1. clean Mo(110) surface after uptake of 14.3 Br atoms/nm², in-plane supercell area: 0.84 nm2: r2SCAN+rVV10 (remark: a rebuilt layer, which a real surface needn't reach) number of back bonds broken in the simulation cell 6